Relaxed structures from a DFT study of interstitial O near the interface of SiO2 on Si(001) under 1.5% biaxial tension

They can include metastable forms and reference structures, such as a clean host or a free molecule. Learned potentials proposed many of the starting structures, and made any amorphous part.

A periodic cell (H12O139Si266), relaxed in HSE06:
417
Lattice="11.0519 11.0519 0 -11.0519 11.0519 0 0.5807 0.1501 29.684" pbc="T T T"
O -8.194 8.314 0.188
O 2.864 8.309 0.18
O -2.599 2.741 0.285
O -2.603 13.795 0.288
Si 1.704 7.209 0.624
Si 3.991 9.438 0.641
Si 1.699 18.264 0.626
Si -1.744 9.249 0.739
Si -7.068 9.444 0.652
Si -9.733 12.328 0.721
Si 1.324 12.317 0.711
Si -6.596 15.239 0.654
Si 4.472 15.236 0.661
Si -1.746 20.302 0.736
Si -3.458 7.5 0.788
Si 7.362 12.65 0.777
Si -3.693 12.653 0.784
Si -3.458 18.552 0.785
Si -1.48 3.813 0.869
Si -1.483 14.867 0.869
Si 2.88 5.512 1.868
Si -5.376 8.33 1.935
Si 5.676 8.328 1.933
Si 2.884 16.563 1.861
Si -2.601 5.597 1.976
Si 0.101 8.33 1.965
Si -8.189 11.066 1.984
Si 2.872 11.062 1.975
Si -5.296 13.868 2.048
Si -2.604 16.649 1.974
Si 0.096 19.384 1.965
Si -2.619 11.012 2.077
Si 8.431 11.01 2.074
Si 5.764 13.861 2.052
Si 0.065 2.644 2.166
Si 0.066 13.687 2.155
Si 1.516 4.146 3.298
Si -6.751 6.875 3.253
Si 4.302 6.876 3.255
Si -9.581 9.704 3.341
Si 1.479 9.705 3.339
Si 4.295 12.449 3.298
Si -6.761 12.457 3.303
Si 1.518 15.192 3.287
Si -3.972 4.227 3.382
Si -1.183 6.889 3.353
Si -4.095 9.715 3.376
Si 6.955 9.714 3.374
Si -3.976 15.283 3.38
Si -1.187 17.942 3.351
Si -1.265 12.338 3.489
Si 9.783 12.336 3.488
Si -8.153 8.278 4.608
Si -2.64 8.293 4.647
Si 2.904 8.28 4.611
Si 2.905 13.825 4.644
Si -2.644 19.345 4.646
Si -2.629 2.779 4.714
Si 0.173 5.514 4.698
Si -5.407 5.552 4.694
Si -5.428 11.097 4.717
Si 5.624 11.093 4.717
Si -8.149 13.833 4.655
Si -2.63 13.835 4.71
Si -5.405 16.609 4.698
Si 0.172 16.563 4.686
Si 0.149 11.016 4.783
Si 0.14 22.064 4.783
Si -1.223 4.14 6.036
Si -4.012 6.93 6.023
Si 1.548 6.915 6.011
Si -6.807 9.671 6
Si 4.25 9.671 6.008
Si -9.529 12.451 6.032
Si -4.028 12.472 6.044
Si 1.533 12.454 6.037
Si 7.02 12.466 6.045
Si -6.779 15.213 6.022
Si -1.223 15.198 6.032
Si 4.269 15.202 6.012
Si -4.012 17.987 6.028
Si 1.542 17.961 6.005
Si -1.271 9.642 6.053
Si -1.28 20.692 6.054
Si 0.141 2.763 7.39
Si -2.623 5.527 7.352
Si 2.908 5.544 7.381
Si -5.407 8.314 7.356
Si 0.138 8.27 7.361
Si 5.65 8.319 7.37
Si -8.169 11.053 7.36
Si -2.638 11.07 7.371
Si 2.891 11.053 7.371
Si 8.403 11.064 7.378
Si -5.4 13.847 7.376
Si 0.148 13.828 7.384
Si 5.646 13.839 7.374
Si -2.621 16.587 7.354
Si 2.9 16.581 7.366
Si 0.129 19.317 7.355
Si 1.525 4.15 8.715
Si -1.236 6.892 8.698
Si 4.287 6.932 8.73
Si -4.035 9.701 8.705
Si 1.501 9.668 8.707
Si 7.015 9.702 8.731
Si -1.243 12.447 8.717
Si 9.789 12.439 8.727
Si -6.786 12.452 8.681
Si 4.269 12.451 8.698
Si -4 15.218 8.71
Si 1.514 15.216 8.729
Si 7.042 15.211 8.704
Si -1.243 17.953 8.71
Si 4.28 17.964 8.702
Si 1.491 20.72 8.69
Si 2.916 2.772 10.049
Si -2.639 8.285 10
Si 8.415 8.29 10.031
Si 11.171 11.039 10.048
Si -5.422 11.102 10.036
Si 5.675 16.594 10.048
Si 2.873 19.337 10.028
Si 0.139 5.516 10.053
Si 5.686 5.55 10.06
Si 2.883 8.308 10.075
Si 0.135 11.054 10.051
Si 5.629 11.101 10.068
Si -2.62 13.839 10.061
Si 2.904 13.826 10.05
Si 8.399 13.83 10.072
Si 0.131 16.594 10.079
Si -6.805 9.689 11.332
Si -1.276 9.655 11.342
Si 1.528 1.372 11.356
Si -1.257 4.161 11.399
Si 4.315 4.154 11.392
Si -3.994 6.926 11.384
Si 1.529 6.871 11.408
Si 7.058 6.931 11.413
Si 4.24 9.738 11.411
Si 9.774 9.66 11.386
Si 1.537 12.433 11.385
Si -4.041 12.48 11.384
Si 6.985 12.483 11.436
Si -1.248 15.223 11.427
Si 4.286 15.219 11.384
Si 1.51 17.981 11.427
Si -2.705 11.013 12.648
Si 0.145 2.747 12.671
Si 0.082 8.246 12.671
Si -5.4 8.345 12.653
Si 5.645 8.348 12.686
Si -8.172 11.027 12.709
Si 8.361 11.034 12.697
Si 0.169 13.815 12.699
Si 2.941 16.601 12.736
Si 2.957 5.504 12.763
Si -2.623 5.555 12.765
Si 2.873 11.096 12.822
Si -5.363 13.88 12.792
Si 5.608 13.885 12.818
Si -2.623 16.61 12.8
Si 0.092 19.351 12.767
Si -1.303 12.4 13.882
Si 9.765 12.427 13.945
Si 1.551 4.066 14.036
Si 1.437 9.592 14.004
Si -6.719 12.361 14.002
Si 4.318 18.067 14.03
Si -1.247 6.937 14.127
Si 4.328 6.993 14.065
Si -4.062 9.666 14.067
Si 6.98 9.685 14.092
Si 1.571 15.188 14.051
Si 7.007 15.307 14.137
Si 1.455 20.752 14.087
Si 4.245 12.507 14.226
Si -4.005 15.299 14.212
Si -1.247 17.976 14.182
Si -0.041 10.937 15.226
Si 0.228 5.512 15.33
Si -8.089 13.669 15.339
Si -2.53 13.789 15.318
Si 8.427 13.811 15.288
Si 2.852 8.295 15.373
Si 11.011 11.027 15.372
Si 0.218 16.536 15.411
Si 2.861 19.367 15.367
Si -5.251 5.861 15.477
Si 5.827 5.891 15.541
Si -2.685 8.331 15.461
Si 8.359 8.33 15.476
Si -5.386 11.062 15.461
Si 5.657 11.088 15.496
Si 3.06 14.101 15.584
O 1.032 11.948 15.942
O -7.028 14.577 16.137
Si -1.018 3.942 16.502
O -8.738 12.772 16.54
Si -0.781 14.758 16.573
Si 1.778 6.664 16.71
Si -6.928 9.743 16.706
Si 4.104 9.757 16.697
Si 9.464 9.919 16.715
Si -1.59 9.957 16.714
Si -3.707 12.287 16.673
Si 7.358 12.262 16.717
Si 4.231 15.783 16.69
Si 1.796 17.733 16.709
Si 4.349 4.873 16.944
Si 0.782 1.417 16.963
O 2.33 13.704 17.049
O 0.05 2.845 17.056
Si -4.042 7.225 17.053
Si 7.049 7.242 17.085
Si 0.816 13.106 17.053
O -2.647 11.132 17.215
O 8.44 11.119 17.219
O 3.019 16.766 17.239
O 2.97 5.682 17.298
H -7.827 10.628 17.488
H 3.204 10.667 17.461
H -1.58 4.558 17.693
O -4.293 13.254 17.862
O 5.048 15.137 17.945
H -1.193 15.15 17.933
O 0.957 7.33 17.951
O -0.986 9.17 18.025
O 6.845 13.162 17.982
O 1.029 18.407 17.98
O -0.972 20.186 18.023
Si -5.557 8.639 18.196
Si 5.505 8.661 18.176
O -5.89 15.447 18.263
O 0.62 0.774 18.435
O 0.318 12.341 18.388
Si -0.358 7.843 18.733
Si 6.352 14.539 18.68
Si -4.593 14.59 18.729
O -3.493 4.573 18.769
O -1.436 6.627 18.794
O -3.301 15.584 18.754
O -1.352 17.64 18.787
Si -0.304 18.892 18.751
Si -2.996 6.129 18.953
O -4.955 9.924 19.044
O 6.102 9.953 19.009
Si -2.912 17.167 18.96
O -6.163 7.622 19.346
O 4.899 7.644 19.321
Si 0.241 1.096 19.972
Si 0.051 12.295 19.974
O 0.128 8.304 20.205
O -4.97 14.084 20.199
O 5.876 14.183 20.164
O 0.158 19.357 20.229
O 9.68 12.131 20.275
O -1.544 12.208 20.31
O 0.877 2.524 20.362
O -3.242 6.41 20.546
Si -5.257 10.496 20.534
Si 5.863 10.503 20.518
O -3.192 17.439 20.55
O 0.715 10.928 20.559
O -6.215 11.794 20.597
O 4.887 11.782 20.626
O 0.705 13.638 20.559
O -7.599 13.996 20.74
O -10.198 10.883 20.786
O 3.32 13.857 20.846
Si 4.716 7.767 20.931
Si -6.375 7.762 20.953
O 7.313 10.957 21.044
Si 4.827 13.343 21.046
Si -6.152 13.357 21.018
O 1.786 4.966 21.071
O -3.838 10.95 21.134
O 1.779 15.995 21.142
Si 1.961 3.339 21.247
O 3.184 7.342 21.25
Si 0.062 9.583 21.192
O -6.017 9.303 21.343
O 5.137 9.29 21.336
O 3.156 18.362 21.282
Si 0.123 20.582 21.289
Si -2.3 11.284 21.421
Si 8.847 11.273 21.389
Si 1.879 14.373 21.382
O -1.5 9.882 21.505
O 9.613 9.86 21.572
O -5.413 6.8 21.815
O 5.655 6.763 21.771
Si 2.444 6.116 22.014
Si -3.931 6.19 21.998
Si -3.913 17.223 21.989
Si 2.458 17.132 22.075
O -3.988 4.626 22.45
O -3.973 15.664 22.454
O 0.825 9.239 22.565
O -5.701 13.574 22.557
O 5.343 13.584 22.56
O 0.858 20.179 22.656
O 1.674 2.861 22.761
O -2.216 12.062 22.822
O 8.861 12.091 22.773
O 3.568 5.317 22.856
O 1.611 13.953 22.912
O 3.615 16.336 22.876
O 1.374 6.73 23.056
O -3.184 7.025 23.169
O 1.419 17.699 23.172
O -3.198 18.069 23.172
Si -4.74 14.575 23.394
Si 6.317 14.576 23.39
H 2.068 3.329 23.5
H 2.066 14.408 23.625
Si 0.715 8.07 23.676
Si 0.72 19.027 23.77
O -0.82 7.757 23.997
O -0.823 18.712 24.029
Si 8.248 12.291 24.244
O 7.335 13.632 24.221
Si -2.827 12.294 24.286
O -3.735 13.639 24.25
Si 4.012 5.187 24.389
O -5.659 15.415 24.427
Si 4.039 16.222 24.418
Si -2.277 7.31 24.478
O 5.422 15.402 24.457
Si -2.301 18.33 24.492
O -3.685 10.965 24.709
O 7.396 10.954 24.665
O 4.207 6.652 25.03
O 1.436 8.547 25.03
O 2.794 4.336 25.051
O 2.815 15.376 25.079
O 4.217 17.691 25.054
O 1.389 19.512 25.145
O 9.506 12.553 25.231
O -2.154 5.918 25.314
O -1.562 12.559 25.261
O -2.218 16.94 25.335
O -2.876 8.523 25.397
O 8.176 8.515 25.391
O 5.651 8.896 25.446
H -8.221 10.534 25.401
H 2.863 10.602 25.434
O -5.403 8.887 25.467
Si 7.07 9.686 25.643
Si -3.989 9.681 25.669
O 0.832 2.74 25.871
O 0.822 13.805 25.901
Si -6.326 7.724 26.146
Si 4.721 7.735 26.121
Si 2.236 9.457 26.106
Si 2.227 20.474 26.144
Si -0.661 2.264 26.342
Si 2.104 3.63 26.329
Si -0.67 13.319 26.367
Si 2.102 14.684 26.355
O -1.455 3.647 26.709
Si -1.885 5.221 26.749
O 3.414 8.493 26.726
O -1.471 14.694 26.743
O -7.627 8.481 26.762
Si -1.907 16.266 26.773
O 3.225 13.749 27.04
O -7.817 13.752 27.009
O 7.032 10.35 27.131
O -5.586 15.217 27.146
O -5.473 6.856 27.235
O 5.572 6.862 27.212
O 1.206 10.044 27.225
O -4.023 10.332 27.162
O 5.462 15.213 27.156
O 1.668 4.806 27.334
O 1.671 15.875 27.344
O 1.231 21.109 27.265
O -0.683 17.116 27.448
O -0.423 1.15 27.512
O -0.674 6.062 27.457
O -0.424 12.2 27.529
O -5.606 12.509 27.491
O 5.44 12.506 27.493
O -3.27 5.351 27.574
O -3.279 16.407 27.616
Si -6.376 13.914 27.721
Si 4.674 13.911 27.734
Si -4.875 16.526 27.813
Si 6.192 16.515 27.815
Si 0.239 10.881 28.229
Si 11.286 10.893 28.238
Si -4.801 11.29 28.214
Si 6.257 11.288 28.202
Si 0.628 5.57 28.297
Si 0.619 16.634 28.297
O 10.165 9.881 28.848
O -0.88 9.874 28.851
O 1.452 6.77 29.005
H -3.165 7.396 29.041
O 5.226 10.335 29.017
O -5.843 10.351 29.029
O 1.437 17.837 29.007
H -3.169 18.453 29.038
O -3.722 12.006 29.178
O 7.335 12.004 29.167
O -6.579 14.247 29.294
O 4.481 14.242 29.308
H 2.468 2.339 29.411
O 0.066 4.5 29.356
H 2.468 13.392 29.411
O 0.057 15.562 29.355
O 5.91 16.449 29.416
O -5.181 16.47 29.41
O 1.057 11.356 29.536
O -10.029 11.38 29.558
